First-principles data

HSE06 hybrid DFT run on N3≡Ga• dangling bond near the SiO₂/Al₀.₂₅Ga₀.₇₅N polar-face interfaces, 0.6 Å into the Al0.25Ga0.75N from interface 1, the metal face, (0001), of Al0.25Ga0.75N against SiO2, total charge 0, reaction: among the atoms of Ga-H + HCl, a step that breaks Ga-O, Ga-H and Cl-H and forms Al-Cl and H-H (remark: one path at one site in one model; a more direct path may be much lower; an end point may not be fully relaxed; may include a change elsewhere in the stack; more than one step, with one saddle converged; not checked against measurements) finished: transition state (TS) energy with the non-interacting neutral passivated defect and HCl gas molecule as the reference = 1.09 eV
r2SCAN meta-GGA run on a Ga dangling bond (backed by three N) near the interface of SiO2 on the polar faces of GaN, 0.7 Å into the GaN from interface 1, the Ga face, (0001), of GaN against SiO2, total charge 0, reaction: among the atoms of Ga-H + HCl, a step that breaks Ga-H and O-H and forms Ga-Cl and H-H (remark: one path at one site in one model; a more direct path may be much lower; not checked against measurements) finished: transition state (TS) energy with the non-interacting neutral passivated defect and HCl gas molecule as the reference = -0.02 eV